[r2SCAN] monoclinic K2PdRh2O6 in C2/m: effective mass of electrons = 3.90 mₑ